{"formula": "WPt4Cu", "sg": "C2/m", "xc": "r2SCAN meta-GGA", "absorptive part ε_2 of the interband dielectric function averaged from 800 to 2500 nm": 53}
{"formula": "SrAu11Ge", "sg": "C2/m", "xc": "r2SCAN meta-GGA", "absorptive part ε_2 of the interband dielectric function averaged from 800 to 2500 nm": 51}
{"formula": "Ca2Ir2Ga", "sg": "C2/c", "xc": "r2SCAN meta-GGA", "absorptive part ε_2 of the interband dielectric function averaged from 800 to 2500 nm": 23}
{"formula": "BiRe2O6", "sg": "C2/c", "xc": "r2SCAN meta-GGA", "absorptive part ε_2 of the interband dielectric function averaged from 800 to 2500 nm": 13}
{"formula": "VMo2", "sg": "I4/mmm", "xc": "r2SCAN meta-GGA", "absorptive part ε_2 of the interband dielectric function averaged from 800 to 2500 nm": 40}
{"formula": "cubic sodium tungsten bronze (NaWO3)", "xc": "r²SCAN+U", "absorptive part ε_2 of the interband dielectric function averaged from 800 to 2500 nm": 17}
{"formula": "Sc8GeTe4Se3", "sg": "R-3m", "xc": "r2SCAN meta-GGA", "absorptive part ε_2 of the interband dielectric function averaged from 800 to 2500 nm": 12}
{"formula": "ZrPd6Au2", "sg": "P4_2/mnm", "xc": "r2SCAN meta-GGA", "absorptive part ε_2 of the interband dielectric function averaged from 800 to 2500 nm": 30}
{"formula": "Ca3Pd2Au7", "sg": "R-3m", "xc": "r2SCAN meta-GGA", "absorptive part ε_2 of the interband dielectric function averaged from 800 to 2500 nm": 36}
{"formula": "Ti2RuGe2", "sg": "P4/mbm", "xc": "r2SCAN meta-GGA", "absorptive part ε_2 of the interband dielectric function averaged from 800 to 2500 nm": 36}
{"formula": "Zr2NbRh5", "sg": "Pbam", "xc": "r2SCAN meta-GGA", "absorptive part ε_2 of the interband dielectric function averaged from 800 to 2500 nm": 42}
{"formula": "NbNiP2", "sg": "Pnma", "xc": "r2SCAN meta-GGA", "absorptive part ε_2 of the interband dielectric function averaged from 800 to 2500 nm": 35}
{"formula": "AgSnGe2Se4", "sg": "Fmm2", "xc": "r2SCAN meta-GGA", "absorptive part ε_2 of the interband dielectric function averaged from 800 to 2500 nm": 16}
{"formula": "BaAuSn2", "sg": "Cmcm", "xc": "r2SCAN meta-GGA", "absorptive part ε_2 of the interband dielectric function averaged from 800 to 2500 nm": 21}
{"formula": "Hf3TaNi12", "sg": "P4/mmm", "xc": "r2SCAN meta-GGA", "absorptive part ε_2 of the interband dielectric function averaged from 800 to 2500 nm": 18}
{"formula": "VCrAl", "sg": "P3m1", "xc": "r2SCAN meta-GGA", "absorptive part ε_2 of the interband dielectric function averaged from 800 to 2500 nm": 35}
{"formula": "La6SiSe2S3", "sg": "C2/m", "xc": "r²SCAN+rVV10", "absorptive part ε_2 of the interband dielectric function averaged from 800 to 2500 nm": 10}
{"formula": "Rh3AuGa2", "sg": "P4/mmm", "xc": "r2SCAN meta-GGA", "absorptive part ε_2 of the interband dielectric function averaged from 800 to 2500 nm": 28}
{"formula": "ScAuSn", "sg": "P6_3mc", "xc": "r2SCAN meta-GGA", "absorptive part ε_2 of the interband dielectric function averaged from 800 to 2500 nm": 16}
{"formula": "MnNi4Ir", "sg": "Cmmm", "xc": "r2SCAN meta-GGA", "absorptive part ε_2 of the interband dielectric function averaged from 800 to 2500 nm": 61}
{"formula": "Zn2Al7", "sg": "P-31m", "xc": "r2SCAN meta-GGA", "absorptive part ε_2 of the interband dielectric function averaged from 800 to 2500 nm": 49}
{"formula": "AgGe2SiP4", "sg": "Fmm2", "xc": "r2SCAN meta-GGA", "absorptive part ε_2 of the interband dielectric function averaged from 800 to 2500 nm": 3.5}
{"formula": "Cu2Ag5Au4", "sg": "P2/m", "xc": "r2SCAN meta-GGA", "absorptive part ε_2 of the interband dielectric function averaged from 800 to 2500 nm": 27}
{"formula": "Zr3Rh2CuAl3", "sg": "P-62m", "xc": "r2SCAN meta-GGA", "absorptive part ε_2 of the interband dielectric function averaged from 800 to 2500 nm": 36}